We ran r²SCAN+rVV10 on the (001) surface of Co₂Ge (P4/nmm) (d_slab = 5.8 Å) and found that its electronic density of states near the Fermi level (within about 0.2 eV) is 0.697 states/eV per atom, its spin polarization near the Fermi level is -24.44 % and its largest on-site spin moment is 1.591 μB. When HfTiCrIr (I4/mmm) is calculated with AM05, the mean atomic volume is 15.1 Å3/atom. When La₂MnPt₉ (P4/mmm) is calculated with AM05, the electronic density of states near the Fermi level (within about 0.4 eV) is 0.705 states/eV per atom, the spin polarization near the Fermi level is 13.13 % and the largest on-site spin moment is 3.792 μB. When the (100) surface of Pb3SeTe2 (P4/nmm) (11.3 Å film) is calculated with r2SCAN, the ionization potential is 4.78 eV. When the (010) surface of Cd₄HgSeTe₄ (Cm) (d_slab = 9.1 Å) is calculated with r2SCAN, the conduction band minimum below the vacuum level is 3.93 eV. We ran r2SCAN on Ir_Si (site 1 of 2) in SiO₂ (Ibam) (16.7% Ir-doped) and found that its net spin magnetization integrated over the cell is 1 μB and its largest on-site spin moment is 0.468 μB. When the (110) surface of TiAuZn2 (F-43m) (6.6 Å film) is calculated with PBEsol, the electronic density of states near the Fermi level (within about 0.2 eV) is 0.756 states/eV per atom. When the (001) surface of SrCuSn₂ (Cmcm) (d_slab = 6.8 Å) is calculated with PET-OMat-S (machine-learned potential), the surface energy σ is 0.65 J m⁻².